Formula	Case	Theory	Remark	Closest Zn-N separation at the solute atom [angstrom]	Closest Zn-Ru separation at the solute atom [angstrom]	Closest Zn-Ti separation at the solute atom [angstrom]	Q_Bader(Zn solute) [e]	Site volume of the Zn solute from Voronoi tessellation [Å³]
Zn segregant at the N-terminated Ru(0001)/TiN(111) coincidence interface	lowest-energy site, one solute atom per 1.01 nm², 16:13 surface unit cell match, twist angle 13.9°, TiN strain 0.3% and 0.3%	r2SCAN	an idealized interface, with no sites tried inside the TiN	2.29	2.64	3.04	0.64	13.0